One impact of a neutral 8 eV He atom on pristine tungsten (100) surface (incident along the normal, on a line that passes 1.63 Å from W at the top and 1.06 Å from W 1.5 Å below the top, slab at 0 K, depths below the host's highest atom, negative above it) was studied in r2SCAN molecular dynamics (remark: one trajectory, not a mean), where its depth of the projectile at t = 23.4 fs equals 0.54 Å, its depth of the projectile at t = 26.6 fs equals 0.64 Å, its depth of the projectile at t = 39.5 fs equals -0.01 Å, its depth of the projectile at t = 48.3 fs equals -1.23 Å, its depth of the projectile at t = 52 fs equals -1.86 Å and its depth of the projectile at t = 59.2 fs equals -3.12 Å.
One impact of a neutral 25 eV Ar atom on bare Si(100), with buckled dimers (p(2×2)) (incident along the normal, on a line that passes 1.79 Å from Si at the top and 0.84 Å from Si 1.4 Å below the top, slab at 0 K, depths below the host's highest atom, negative above it) was studied in r2SCAN molecular dynamics (remark: one trajectory, not a mean), where its depth of the projectile at t = 1.2 fs equals -3.32 Å, its depth of the projectile at t = 7.1 fs equals -2.67 Å, its depth of the projectile at t = 13 fs equals -2.02 Å, its depth of the projectile at t = 19.1 fs equals -1.37 Å, its depth of the projectile at t = 25.4 fs equals -0.73 Å and its depth of the projectile at t = 32.3 fs equals -0.10 Å.
One impact of a neutral 30 eV Ar atom on graphite(0001) (incident along the normal, on a line that passes 0.08 Å from C at the top and 1.36 Å from C at the top, slab at 0 K, depths below the host's highest atom, negative above it) was studied in r2SCAN molecular dynamics (remark: one trajectory, not a mean), where its depth of the projectile at t = 1.1 fs equals -3.42 Å, its depth of the projectile at t = 6.5 fs equals -2.77 Å, its depth of the projectile at t = 12 fs equals -2.12 Å, its depth of the projectile at t = 17.9 fs equals -1.48 Å, its depth of the projectile at t = 22.5 fs equals -1.11 Å and its depth of the projectile at t = 29.4 fs equals -0.79 Å.
One impact of a neutral 4 eV Xe atom on pristine platinum (111) surface (incident at 45° from the normal, on a line that passes 0.88 Å from Pt at the top and 1.29 Å from Pt at the top, slab at 0 K, depths below the host's highest atom, negative above it) was studied in r2SCAN molecular dynamics (remark: one trajectory, not a mean), where its depth of the projectile at t = 149.2 fs equals -1.99 Å, its depth of the projectile at t = 179.2 fs equals -2.10 Å, its depth of the projectile at t = 215.2 fs equals -2.49 Å, its depth of the projectile at t = 251.2 fs equals -2.95 Å, its depth of the projectile at t = 323.2 fs equals -3.89 Å and its depth of the projectile at t = 359.2 fs equals -4.35 Å.
Within r2SCAN molecular dynamics, one impact of a neutral 35 eV Ar atom on pristine copper (111) surface (incident along the normal, aimed at a point 0.1 Å from the highest Cu atom, on a line that passes 0.10 Å from Cu at the top and 1.36 Å from Cu 2.1 Å below the top, slab at 0 K, depths below the host's highest atom, negative above it) (remark: one trajectory, not a mean) is found to have a depth of the projectile at t = 38.2 fs of -1.49 Å, a depth of the projectile at t = 54.9 fs of -2.16 Å, a depth of the projectile at t = 69.2 fs of -2.77 Å, a depth of the projectile at t = 83.9 fs of -3.39 Å and a depth of the projectile at t = 98.6 fs of -4.01 Å.